DFT results

Q: What does PBEsol give for rhombohedral Sc₂Ni₂SnTe (R3m)?
A: The energy of formation is -0.85 eV/atom.

Task: estimate the PBEsol result for trigonal Ga₆Al₂P₇As (P3m1).
Answer: calculated band gap 1.17 eV